Calculated properties

Within r²SCAN, V$_{2}$MgCa$_{3}$O$_{9}$ in C2/c is found to have a net magnetic moment of 0.0 μB/atom.
Within PBE, BiAgBa in P6$_{3}$/mmc is found to have a net magnetic moment of 0.0 μB/atom.
Zr$_{2}$ThCaSb$_{2}$ in Pmma was studied in r2SCAN+rVV10 (remark: the magnetic order is undecided), where its net magnetic moment equals 0.2 μB/atom.
Pt$_{3}$Hf in P6$_{3}$/mmc was studied in r²SCAN, where its net magnetic moment equals 0.0 μB/atom.
rock-salt KBr in Fm-3m was studied in r²SCAN, where its net magnetic moment equals 0.0 μB/atom.
Within r2SCAN+rVV10, rhodium trifluoride in R-3c is found to have a net magnetic moment of 0.0 μB/atom.
Within r²SCAN, LiKO$_{2}$ in P6$_{3}$/mmc is found to have a net magnetic moment of 0.0 μB/atom.
Within optB86b-vdW, BiAc$_{2}$I$_{2}$ in R-3m is found to have a net magnetic moment of 0.0 μB/atom.
Within r²SCAN, Ni$_{2}$ThTb$_{2}$ in C2/m (remark: 4f moments left out) is found to have a net magnetic moment of 0.0 μB/atom.
Within r2SCAN+rVV10, Gd$_{2}$CI$_{2}$ in P-3m1 (remark: the magnetic order is undecided) is found to have a net magnetic moment of 0.0 μB/atom.
Cu3SnS4 in I-42m was studied in r²SCAN, where its net magnetic moment equals 0.0 μB/atom.
Y$_{2}$LiRbO$_{4}$ in P2/m was studied in r²SCAN, where its net magnetic moment equals 0.0 μB/atom.
Within r2SCAN+rVV10, Nb$_{2}$NiAgSe$_{6}$ in R3m is found to have a net magnetic moment of 0.0 μB/atom.
thorium disilicide in I4$_{1}$/amd was studied in r2SCAN+rVV10, where its net magnetic moment equals 0.0 μB/atom.
Pr$_{2}$OSe$_{2}$ in P2$_{1}$/c was studied in HSE06 (remark: 4f moments left out), where its net magnetic moment equals 0.0 μB/atom.
Tb2W2Ge2C in C2/m was studied in PBEsol (remark: 4f moments left out), where its net magnetic moment equals 0.0 μB/atom.